First-principles data

The (11-20) face of Hg2ZnSTe2 in P3m1 (8.7 Å film) was studied in HSE06, where its VBM depth below vacuum equals 5.76 eV.
The (100) surface of FeSO4 in Pmn21 (11.9 Å film) was studied in GAM (remark: not the ground state), where its VBM depth below vacuum equals 5.13 eV.
Within BEEF-vdW, the (101) face of SrGaAlSe4 in P4/nbm (12.0 Å film) is found to have a VBM depth below vacuum of 5.98 eV.
Within HSEsol+SOC, the (100) surface of Ag5F3Br2 in C2/m (15.4 Å film) is found to have a VBM depth below vacuum of 6.26 eV.
The (010) surface of KO3I in P21/m (9.6 Å film) was studied in HSE06, where its VBM depth below vacuum equals 7.23 eV.
The (010) face of Ga2BP3 in Cm (16.3 Å film) was studied in HSE06, where its VBM depth below vacuum equals 5.58 eV.
Within r2SCAN+SOC, the (010) face of Ba2InPbP in P2_1/m (9.5 Å film) is found to have a VBM depth below vacuum of 3.23 eV.
The (101) surface of NaTlO2 in I41/amd (8.5 Å film) was studied in LDA, where its VBM depth below vacuum equals 5.07 eV.
The (110) surface of Mg3BN3 in P4/mmm (4.4 Å film) was studied in r²SCAN, where its VBM depth below vacuum equals 4.29 eV.
Within PBEsol, the (010) face of La2NiTiO6 in P2_1/c (8.3 Å film) is found to have a VBM depth below vacuum of 4.91 eV.
The (001) face of LaCrF6 in Fm-3m (12.6 Å film) was studied in PBEsol+U, where its VBM depth below vacuum equals 6.87 eV.
Within r2SCAN+D3(BJ), a sheet of Ca2CdI6 in P-31m (1 layer) is found to have a VBM depth below vacuum of 6.99 eV.
Within r²SCAN, the (11-20) surface of Pb3CdS2Se2 in R-3m (10.4 Å film) is found to have a VBM depth below vacuum of 4.88 eV.
Within HSE06, the (110) face of Cs2NaTiCl6 in Fm-3m (10.9 Å film) is found to have a VBM depth below vacuum of 5.90 eV.
The (110) face of Sr2ZnPAs in Cmc2_1 (12.2 Å film) was studied in r²SCAN, where its VBM depth below vacuum equals 2.73 eV.
Within r²SCAN, the (11-20) face of KBaSb in P6_3/mmc (6.0 Å film) is found to have a VBM depth below vacuum of 2.52 eV.